First-principles data

r2SCAN+rVV10 predicts that the reaction Si2H6(g) → Si2H5* + H* (dissociative adsorption) at two neighbouring rebonded atoms at a step's foot (bare Si and bare Si) on clean Si(001)-2×1 with rebonded SB steps (4.73 nm² cell) (remark: a structure isn't fully relaxed; the steps were kept buckled, though a level form with spins is lower in some methods) has a Si–Si distance for the bond formed in the reaction, in the product of 2.34 Å and a d_H-Si (new bond, final state) of 1.49 Å.